Computed values

| formula | symmetry | case | method | remark | result |
|---|---|---|---|---|---|
| cubic In$_2$O$_3$ | - | Si at an interstitial site, ground-state configuration along the migration path | DFT (PBEsol) | not checked against measurements | lowest principal value of the elastic dipole (positive if it expands the crystal) (charge +4, Fermi level at the valence band top) 24.1 eV; middle principal value of the elastic dipole (positive if it expands the crystal) (charge +4, Fermi level at the valence band top) 26.7 eV; highest principal value of the elastic dipole (positive if it expands the crystal) (charge +4, Fermi level at the valence band top) 30.9 eV |
| HfO$_2$ | Pca2$_1$ | missing Hf atom, charge-state-specific ground-state geometry | hybrid DFT (HSE06) | not checked against measurements | lowest principal value of the elastic dipole (positive if it expands the crystal) (charge -2, Fermi level at the valence band top) -1.9 eV; middle principal value of the elastic dipole (positive if it expands the crystal) (charge -2, Fermi level at the valence band top) 9.0 eV; highest principal value of the elastic dipole (positive if it expands the crystal) (charge -2, Fermi level at the valence band top) 18.5 eV |
| rhombohedral AlLaO$_3$ | - | complex of H at an interstitial site and H at an interstitial site, charge-state-specific ground-state geometry | DD-r²SCAN | rough, as the host's stress is far from linear; not checked against measurements | lowest principal value of the elastic dipole (positive if it expands the crystal) (charge 0) 3.8 eV; middle principal value of the elastic dipole (positive if it expands the crystal) (charge 0) 12.0 eV; highest principal value of the elastic dipole (positive if it expands the crystal) (charge 0) 15.5 eV |
| HfO$_4$Zr | Pc | Ge at an interstitial site, ordered alloy, lowest-energy configuration along the migration path | DFT (PBEsol) | a rival form or path lies close; not checked against measurements | lowest principal value of the elastic dipole (positive if it expands the crystal) (charge +4, Fermi level at the valence band top) 14.6 eV; middle principal value of the elastic dipole (positive if it expands the crystal) (charge +4, Fermi level at the valence band top) 21.3 eV; highest principal value of the elastic dipole (positive if it expands the crystal) (charge +4, Fermi level at the valence band top) 43.5 eV |
| alpha-Al$_2$O$_3$ | R$\bar{3}$c | complex of a C substitutional on O and a missing O atom, charge-state-specific ground-state geometry | DFT (r2SCAN) | the supercell may bias an open shell's anisotropy; not checked against measurements | lowest principal value of the elastic dipole (positive if it expands the crystal) (charge +1, Fermi level at the valence band top) 7.8 eV; middle principal value of the elastic dipole (positive if it expands the crystal) (charge +1, Fermi level at the valence band top) 13.0 eV; highest principal value of the elastic dipole (positive if it expands the crystal) (charge +1, Fermi level at the valence band top) 16.4 eV |
| monoclinic O$_2$Zr | P2$_1$/c | Ag substitutional on Zr, charge-state-specific ground-state geometry | hybrid DFT (HSE06) | not checked against measurements | lowest principal value of the elastic dipole (positive if it expands the crystal) (charge -3, Fermi level at the valence band top) 5.6 eV; middle principal value of the elastic dipole (positive if it expands the crystal) (charge -3, Fermi level at the valence band top) 15.8 eV; highest principal value of the elastic dipole (positive if it expands the crystal) (charge -3, Fermi level at the valence band top) 23.4 eV |
| orthorhombic NiSi | Pnma | Mn substitutional on Ni | DFT (r2SCAN) | not checked against measurements | lowest principal value of the elastic dipole (positive if it expands the crystal) -0.3 eV; middle principal value of the elastic dipole (positive if it expands the crystal) 1.1 eV; highest principal value of the elastic dipole (positive if it expands the crystal) 3.9 eV |
| wurtzite AlN | - | K substitutional on Al, charge-state-specific ground-state geometry | DFT (r2SCAN) | not checked against measurements | lowest principal value of the elastic dipole (positive if it expands the crystal) (charge -2, Fermi level at the valence band top) 8.1 eV; middle principal value of the elastic dipole (positive if it expands the crystal) (charge -2, Fermi level at the valence band top) 31.1 eV; highest principal value of the elastic dipole (positive if it expands the crystal) (charge -2, Fermi level at the valence band top) 31.1 eV |
| beta-N$_4$Si$_3$ | - | Ag at an interstitial site, ground-state configuration along the migration path | DFT (PBEsol) | the supercell may bias an open shell's anisotropy; not checked against measurements | lowest principal value of the elastic dipole (positive if it expands the crystal) (charge 0) 4.2 eV; middle principal value of the elastic dipole (positive if it expands the crystal) (charge 0) 7.9 eV; highest principal value of the elastic dipole (positive if it expands the crystal) (charge 0) 7.9 eV |
| zincblende AsGa | F$\bar{4}$3m | complex of a C substitutional on As and a missing As atom, charge-state-specific ground-state geometry | DD-r²SCAN | the pair may not be bound | lowest principal value of the elastic dipole (positive if it expands the crystal) (charge -2, Fermi level at the valence band top) -28.5 eV; middle principal value of the elastic dipole (positive if it expands the crystal) (charge -2, Fermi level at the valence band top) -26.5 eV; highest principal value of the elastic dipole (positive if it expands the crystal) (charge -2, Fermi level at the valence band top) -12.4 eV |
| cubic O$_3$Y$_2$ | - | complex of a Si substitutional on Y and H at an interstitial site, charge-state-specific ground-state geometry | hybrid DFT (HSE06) | not checked against measurements | lowest principal value of the elastic dipole (positive if it expands the crystal) (charge 0) -0.9 eV; middle principal value of the elastic dipole (positive if it expands the crystal) (charge 0) -0.9 eV; highest principal value of the elastic dipole (positive if it expands the crystal) (charge 0) 6.0 eV |
| diamond cubic Si | Fd-3m | B on Si's site next to interstitial Co, in its lowest form at each charge | DD-r²SCAN | - | lowest principal value of the elastic dipole (positive if it expands the crystal) (charge 0) -10.5 eV; middle principal value of the elastic dipole (positive if it expands the crystal) (charge 0) -7.2 eV; highest principal value of the elastic dipole (positive if it expands the crystal) (charge 0) -7.2 eV |
| wurtzite GaN | P6$_3$mc | Ti at an interstitial site, charge-state-specific ground-state geometry | hybrid DFT (HSE06) | not checked against measurements | lowest principal value of the elastic dipole (positive if it expands the crystal) (charge +3, Fermi level at the valence band top) 14.3 eV; middle principal value of the elastic dipole (positive if it expands the crystal) (charge +3, Fermi level at the valence band top) 23.4 eV; highest principal value of the elastic dipole (positive if it expands the crystal) (charge +3, Fermi level at the valence band top) 23.6 eV |
| W | Im-3m | interstitial B, in the lowest form on its migration path | DFT (r2SCAN) | the same calculation in PBEsol missed its lab check | lowest principal value of the elastic dipole (positive if it expands the crystal) 12.4 eV; middle principal value of the elastic dipole (positive if it expands the crystal) 12.4 eV; highest principal value of the elastic dipole (positive if it expands the crystal) 32.2 eV |
| rutile GeO$_2$ | P4$_2$/mnm | complex of a F substitutional on O and a N substitutional on O, charge-state-specific ground-state geometry | DFT (r2SCAN) | not checked against measurements | lowest principal value of the elastic dipole (positive if it expands the crystal) (charge 0) 1.4 eV; middle principal value of the elastic dipole (positive if it expands the crystal) (charge 0) 5.9 eV; highest principal value of the elastic dipole (positive if it expands the crystal) (charge 0) 9.2 eV |
| hafnon (HfO$_4$Si) | - | Mn substitutional on Hf, charge-state-specific ground-state geometry | DD-r²SCAN | the supercell may bias an open shell's anisotropy; not checked against measurements | lowest principal value of the elastic dipole (positive if it expands the crystal) (charge 0) -13.3 eV; middle principal value of the elastic dipole (positive if it expands the crystal) (charge 0) -12.2 eV; highest principal value of the elastic dipole (positive if it expands the crystal) (charge 0) -0.2 eV |